{"compound": "B + Bi system (two neutral atoms in free space)", "system": "lowest electronic state obtained, classical binary collision, repulsive part of the potential only, energy in the centre-of-mass frame", "method": "scalar-relativistic Hartree-Fock", "remark": "not checked against measurements", "cross section for momentum transfer at an energy of 100 eV [Å²]": 2.99, "cross section for momentum transfer at an energy of 300 eV [Å²]": 1.69, "cross section for momentum transfer at an energy of 1000 eV [Å²]": 0.816, "cross section for momentum transfer at an energy of 3000 eV [Å²]": 0.366}
{"compound": "Kr + Os system (two neutral atoms in free space)", "system": "lowest electronic state obtained, classical binary collision, repulsive part of the potential only, energy in the centre-of-mass frame", "method": "scalar-relativistic PBE0", "remark": "not checked against measurements", "cross section for momentum transfer at an energy of 100 eV [Å²]": 4.97, "cross section for momentum transfer at an energy of 300 eV [Å²]": 3.23, "cross section for momentum transfer at an energy of 1000 eV [Å²]": 1.83, "cross section for momentum transfer at an energy of 3000 eV [Å²]": 1.01}
{"compound": "an isolated pair of neutral Ti and Kr atoms", "system": "lowest electronic state found, classical scattering by the repulsive part of the potential, by centre-of-mass energy", "method": "scalar-relativistic r2SCAN", "remark": "not checked against measurements", "cross section for momentum transfer at an energy of 100 eV [Å²]": 4.22, "cross section for momentum transfer at an energy of 300 eV [Å²]": 2.49, "cross section for momentum transfer at an energy of 1000 eV [Å²]": 1.24, "cross section for momentum transfer at an energy of 3000 eV [Å²]": 0.606}
{"compound": "an isolated pair of neutral Te and Re atoms", "system": "lowest electronic state found, classical scattering by the repulsive part of the potential, by centre-of-mass energy", "method": "scalar-relativistic Hartree-Fock", "remark": "not checked against measurements", "cross section for momentum transfer at an energy of 100 eV [Å²]": 5.95, "cross section for momentum transfer at an energy of 300 eV [Å²]": 3.79, "cross section for momentum transfer at an energy of 1000 eV [Å²]": 2.15, "cross section for momentum transfer at an energy of 3000 eV [Å²]": 1.21}